[PBE0] alpha-quartz SiO2 (space group P3221), As on Si's site next to C on Si's site (remark: the host may rearrange around As_Si–C_Si(-1)): binding energy Eb (positive = bound) for (As_Si–C_Si)[−1] from As_Si[−1] + C_Si[0] = 1.47 eV
[r2SCAN] CrSnO4 (space group P21/c): mean atomic volume = 11 Å³/atom
[r2SCAN] CaScIrO₆(0001) slab (space group P3̄1c), terminated by a half-occupied layer of Ca, with 3 O beneath: average surface stress (fxx + fyy)/2 (positive in tension) = -1.9 N/m
[r2SCAN with HSE06 band edges] KNaSmTaO₅ (space group P4/nmm), oxygen vacancy, site 8j at 0.02 0.02 0.67 (remark: further charges may be stable): emission linewidth at 300 K for hole capture by the +1 charge state = 0.82 eV
[DD-RSH-CAM] rocksalt PbSe, selenium vacancy (remark: further charges may be stable): ε(+2/+1) − Ev = 0.53 eV, Ec − ε(+2/+1) = 0.00 eV, ε(+1/0) − Ev = 0.53 eV, donor ionization energy (+1/0) = 0.00 eV
[HSE06] ZnGaON (space group Pca2₁), hydrogen at an interstitial site: ε(+1/0) − Ev = 2.65 eV, donor ionization energy (+1/0) = 0.03 eV
[r2SCAN] MnPd₇(110) slab (space group Cmmm), terminated by a half-occupied layer of Pd, with Pd, Pd, Pd and Mn beneath: average surface stress (fxx + fyy)/2 (positive in tension) = 1.5 N/m
[r2SCAN+rVV10 with HSE06 band edges] AgIn₅Se₈ (space group P4̄2m), indium-on-silver antisite (remark: further charges may be stable): ε(+2/+1) − Ev = 1.12 eV, Ec − ε(+2/+1) = 0.06 eV, ε(+1/0) − Ev = 1.17 eV, donor ionization energy (+1/0) = 0.02 eV